hexagonal Zr5In in P-62m, no. 189, cadmium-on-indium substitution (Cd_{In}), 1 out of 6
functional: PET-MAD-S 1.6 (machine-learned potential)
energy of substitution: 0.7 eV

orthorhombic Sc4Ga3Ge in Pmm2, no. 25, lithium-on-gallium substitution (Li_{Ga}) (site 1 of 3), 1 out of 12
functional: HSE06
energy of substitution: 2.1 eV

Hf3Zn3N in Fd-3m, Fe substituting for Zn (6-fold site), 1 in 12
functional: TM
remark: doubtful: it includes the strain energy of another functional's geometry
energy of substitution: 0.6 eV

low-temperature triclinic iridium ditelluride, antimony-on-tellurium substitution (Sb_{Te}) (site 3 of 5), 1 out of 30
functional: PBEsol
energy of substitution: 0.2 eV

tetragonal Fe2B in I4/mcm, Sb substituting for Fe, 1 in 16
functional: PBEsol
remark: doubtful: two programs disagree under PBEsol
energy of substitution: 3.0 eV

beta-Nb2C in P-31m, Ce substituting for Nb, 1 in 18
functional: HSE06
remark: doubtful: it includes the strain energy of another functional's geometry
energy of substitution: 2.5 eV

β-gallium(II) selenide, boron-on-selenium substitution (B_{Se}), 1 out of 16
functional: r2SCAN+D3(BJ)
energy of substitution: 4.4 eV

monoclinic YNiAu in P2_1/c, no. 14, indium-on-gold substitution (In_{Au}), 1 out of 8
functional: PBEsol
energy of substitution: 0.4 eV

La2Ni2GeAs in P-6m2, Si substituting for Ge, 1 in 4
functional: PBEsol
energy of substitution: 0.0 eV

monoclinic iridium diphosphide in P2_1/c, no. 14, iron-on-iridium substitution (Fe_{Ir}), 1 out of 12
functional: vdW-DF-cx
remark: doubtful: it includes the strain energy of another functional's geometry
energy of substitution: 1.0 eV

NaCl-type indium monoselenide, sodium-on-indium substitution (Na_{In}), 1 out of 16
functional: LDA
remark: doubtful: it includes the strain energy of another functional's geometry
energy of substitution: -1.4 eV

hexagonal Ni2Si3 in P6_3/mmc, no. 194, aluminum-on-nickel substitution (Al_{Ni}), 1 out of 12
functional: BLYP
remark: doubtful: it includes the strain energy of another functional's geometry
energy of substitution: 1.4 eV

permingeatite (Cu3SbSe4), titanium-on-antimony substitution (Ti_{Sb}), 1 out of 4
functional: PET-OMAD-S (machine-learned potential)
energy of substitution: -2.2 eV

tetragonal Rb4HfTe4 in I-42m, no. 121, phosphorus-on-tellurium substitution (P_{Te}), 1 out of 16
functional: LDA
remark: doubtful: it includes the strain energy of another functional's geometry
energy of substitution: 2.2 eV

γ-Ti3O5 in C2/c, Be substituting for O (site 1 of 3), 1 in 20
functional: SevenNet-0 (machine-learned potential)
energy of substitution: 5.7 eV

tetragonal MgRu2Ge2 in I4/mmm, no. 139, osmium-on-ruthenium substitution (Os_{Ru}), 1 out of 10
functional: WC
remark: doubtful: it includes the strain energy of another functional's geometry
energy of substitution: 0.8 eV

orthorhombic Mn5B2Ge in Fmmm, no. 69, sulfur-on-boron substitution (S_{B}), 1 out of 8
functional: r2SCAN
energy of substitution: 0.9 eV

monoclinic ScIn2Al3N6 in Cm, no. 8, mercury-on-aluminum substitution (Hg_{Al}) (site 2 of 3), 1 out of 9
functional: r2SCAN
energy of substitution: 7.0 eV

tetragonal Ti4CrGa3 in I4/mmm, no. 139, tantalum-on-titanium substitution (Ta_{Ti}), 1 out of 16
functional: PBEsol
energy of substitution: 0.7 eV

tetragonal Ti8CN3 in P-4m2, no. 115, oxygen-on-nitrogen substitution (O_{N}) (site 1 of 2), 1 out of 6
functional: r2SCAN
energy of substitution: -1.6 eV

triclinic LaMnAl11 in P-1, no. 2, zinc-on-aluminum substitution (Zn_{Al}) (next to 10 Al), 1 out of 22
functional: HSE06
energy of substitution: -0.1 eV

monoclinic Ba4Ga2O in P2_1/m, no. 11, silicon-on-gallium substitution (Si_{Ga}) (7-fold site), 1 out of 8
functional: MS-PBEl
remark: doubtful: it includes the strain energy of another functional's geometry
energy of substitution: 0.1 eV

tetragonal beryllia in P4_2/mnm, no. 136, rhodium-on-beryllium substitution (Rh_{Be}), 1 out of 16
functional: r2SCAN
energy of substitution: 8.7 eV

Ga3Al3B2P8 in R3m, Se substituting for P (site 1 of 8), 1 in 24
functional: PET-OMat-S+D3(BJ) (machine-learned potential)
energy of substitution: 0.4 eV